Hf2AlN3 [Immm], in the unit cell of Hf2ZrN3 by HSE06 hybrid DFT -> calculated band gap 0.0 eV
HgZn7Se8 [P3m1] by DFT (PBEsol) -> calculated band gap 0.3 eV
Zr2PSe2 [C2/m] by r2SCAN meta-GGA -> calculated band gap 0.0 eV
LaLu2F3At6 [Cm] by DD-RSH-CAM -> calculated band gap 3.7 eV
Cs2NaInH6 [Fm-3m], at 4.5 GPa by r2SCAN meta-GGA -> calculated band gap 2.0 eV
CdInAsS [R3m], in the unit cell of CdInPS by r2SCAN0 -> calculated band gap 2.0 eV
InGaBAlAs4 [Pm], in the unit cell of InGaBAlP4 by LAK -> calculated band gap 0.6 eV
LiIrSe2 [R-3m], biaxial ε∥ = +1.5%, (11-20) plane by revPBE0 -> calculated band gap 2.4 eV
MgHfSe3 [R-3] by WC -> calculated band gap 1.2 eV
TaAu2 [I4/mmm] by DFT-LDA -> calculated band gap 0.0 eV
ScGaAlN3 [I4mm], +4.5% biaxial strain in the (110) plane, other dimensions held by PBE0 -> calculated band gap 2.8 eV
Na3HF2 [Immm], -1.6% uniaxial strain along [001] by N12-SX -> calculated band gap 6.1 eV